Calculated properties

formula & case & method & remark & result \\
\hline
bare, unpassivated (110) InP & C atom (in C2H6Al; bonded to 3 H and Al; C-Al 1.95 Å) of the adsorbed product of the step AlMe3 → AlMe2* + Me*, coverage = 0.68/nm2 & r2SCAN+rVV10 & the product may have lower forms & C–H bond length 1.09 Å; z − z(top heavy atom of the adsorbate-free surface) 2.9 Å \\
clean (111) surface of platinum & C atom (in C9H15Pt; bonded to H, 2 C and Pt, and to Pt of the surface; one of 2 alike) of the adsorbed product of the step Pt(MeCp)Me3 → C9H15Pt* + H* (Pt(MeCp)Me3 dissociates at a C-H bond of the ring's methyl), coverage = 0.94/nm2 & r2SCAN+rVV10 & the program warned about the relaxation's electronic state; the product may have lower forms & C–H bond length 1.09 Å; bonded C–C distance 1.46 Å; C–Pt bond length 2.49 Å; carbon–platinum bond distance to the surface 2.30 Å; z − z(top heavy atom of the adsorbate-free surface) 2.3 Å \\
hydroxylated α-cristobalite SiO₂(101) (single silanols, 4.9 OH/nm²) & C atom (in C6H18SbSi2Sn; bonded to 3 H and Si; one of 6 alike) of the adsorbed product of the step O-SnCl* + Sb(SiMe3)3 → O-Sn(Sb(SiMe3)2)* + SiMe3Cl (earlier: SnCl2 binds at O-H and loses Cl as HCl), coverage = 0.61/nm2 & r2SCAN+rVV10 & the product may have lower forms & C–H bond length 1.09 Å; C–Si bond length 1.88 Å; z − z(top heavy atom of the adsorbate-free surface) 4.3 Å \\
Ge(100)(2×1) with 0.5 ML SH and 0.5 ML H paired on each dimer, with SH confined to one side of the row & C atom (in C2H5Zn; bonded to 3 H and C) of the adsorbed product of the step S-H* + ZnEt2 → S-ZnEt* + C2H6, coverage = 0.78/nm2 & r2SCAN+rVV10 & the product may have lower forms & C–H bond length 1.09 Å; bonded C–C distance 1.53 Å; z − z(top heavy atom of the adsorbate-free surface) 2.1 Å \\
bare, unpassivated (111) Cu₂O & C atom (bonded to 3 H and Si; one of 3 alike) of intact adsorbed SiMe3(NMe2), coverage = 0.81/nm2 & r2SCAN+rVV10 & another termination may be more stable; the surface is metastable, as it has a lower form & C–H bond length 1.09 Å; C–Si bond length 1.86 Å; z − z(top heavy atom of the adsorbate-free surface) 2.2 Å \\
fluorinated monoclinic HfO2(001), with 7.6 bridging F per nm² & C atom (bonded to H, 2 C and Ru, and to Hf of the surface) of intact adsorbed Ru(EtCp)2, coverage 0.95 per nm² & r2SCAN+rVV10 & one of several forms of this termination; the surface is metastable, as it has a lower form & C–H bond length 1.08 Å; shortest C–C bond length 1.44 Å; C-C bond length (max) 1.45 Å; C–Ru bond length 2.18 Å; carbon–hafnium bond distance to the surface 2.83 Å; z − z(top heavy atom of the adsorbate-free surface) 1.4 Å \\
bare W(110) & C atom (in C2H5N; bonded to 3 H and N) of the adsorbed product of the step NMe2* → MeN=CH2* + H* (earlier: NMe2 is adsorbed alone), coverage 0.88 per nm² & r2SCAN+rVV10 & the product may have lower forms & C–H bond length 1.09 Å; C–N bond length 1.47 Å; z − z(top heavy atom of the adsorbate-free surface) 3.0 Å \\
bare (010) β-Ga₂O₃ & C atom (bonded to 2 H, O and C) of intact adsorbed EtOH, coverage = 0.73/nm2 & r2SCAN+rVV10 & the surface is metastable, as it has a lower form & C–H bond length 1.09 Å; C–O bond length 1.45 Å; bonded C–C distance 1.51 Å; z − z(top heavy atom of the adsorbate-free surface) 2.5 Å \\